DFT results

LAK on r2SCAN geometries gives an O atom (bonded to 1 In, 1 Ga and 1 Zn; 3.42 Å from the defect) at interstitial H (charge +1; as a hydroxyl; nearest metals Zn at 2.5 Å, In at 2.6 Å, In at 2.6 Å, In at 2.7 Å and Ga at 2.9 Å) in underdense amorphous InGaZnO4 of density 5.53 g/cm³ (remark: such values missed their lab check; a learned potential made the glass) a nuclear quadrupole coupling constant C_Q of ¹⁷O of 4.52 MHz.
r2SCAN predicts that c-Si (Fd-3m) containing 1.5×10²¹ Ga atoms per cm³ on lattice sites (3.12 at.%) (periodic dopants in charge state q = 0, undoped lattice parameters from r2SCAN, w/o SOC) (remark: not checked against measurements) has a doped-to-undoped band velocity ratio at the Fermi surface, corrected for supercell band folding of 1.01, a Fermi-surface spectral weight of the unfolded band of 80 %, a relative Ga weight in the band's Fermi-surface states of 11 % and a host band weight on the substitution site before doping (at the Fermi surface) of 3.1 %.
rev-vdW-DF2 predicts that the band of the C-H stretch of CH3 bonded to N (the 3rd highest in wavenumber of 3 such; 2 modes per cell) at the reacting site after the step SiMe3(NMe2) → SiMe3* + NMe2* on bare α-Al2O3(0001) (1.4 nm² cell) (remark: the product may have lower forms) has a mean bond distance of the stretching bonds of 1.119 Å.
transition-state theory on rev-vdW-DF2//r2SCAN+rVV10 gives the reaction N-H* + IMe → N* and (IMe·H)* (IMe = 1,3-dimethylimidazol-2-ylidene) on amorphous Si3N4 with 4.3 NH2 and 4.3 NH per 100 Å² of surface (1.16 nm² slab cell, gas phase at 10 Pa) (remark: this method missed its lab check on sticking probabilities; its edge-sharing tetrahedra may be unusually reactive; one patch of a glass that a learned potential made; the product can fall back, so it assumes a further step that takes 1 s; the slab has a lower form) a log10 of the net rate per site in s⁻¹ at 150 °C, ignoring competing reactions of -8.3, a log10 of the net rate per site in s⁻¹ at 250 °C, ignoring competing reactions of -9.3, a log10 of the net rate per site in s⁻¹ at 350 °C, ignoring competing reactions of -10.0 and a log10 of the net rate per site in s⁻¹ at 450 °C, ignoring competing reactions of -10.5.
PBEsol gives an atomic N adsorbate on the (0001)-oriented surface of hexagonal Ru (ruthenium) (P6_3/mmc) (N at a mid-terrace hcp site, coordinated to 3 terrace Ru atoms, one N every 8.1 Å along the step direction, B-type step (close-packed, triangular microfacet), unreconstructed stepped (01-19) surface with alternating A/B steps and terraces averaging 10.5 Å wide) a Δz above the unrelaxed top layer of the terrace of 0.99 Å and a minimum N-Ru distance of 1.91 Å.
r2SCAN-D4//PBE0-D3(BJ) predicts that the gas-phase reaction B(OH)2 → B(OH) + OH (remark: not checked against measurements) has a ΔH_diss(298 K) of the bond of 439.2 kJ mol⁻¹.
RPBE ΔSCF on r2SCAN+rVV10 geometries predicts that a C atom (bonded to O and Ni, and to Ni of the surface; one of 2 alike) of intact adsorbed Ni(CO)4 on bare NiAl (110) substrate (θ = 1.08 nm⁻²) (remark: not checked against measurements; partly dissociated, with a bond stretched by over 18%; at best metastable, as a reacted form is lower) has a C 1s core-electron binding energy shift (ΔCEBE) from the C with bonded neighbours O and Ni in Ni(CO)4 vapour, once the pre-adsorption work function is added to the surface value of -3.10 eV.
optB88-vdW//rev-vdW-DF2 predicts that SiCl* → Cl* + Si* on Si-terminated tetragonal WSi2(112) (remark: not checked against measurements) has an energy of reaction with all species adsorbed separately of -0.51 eV.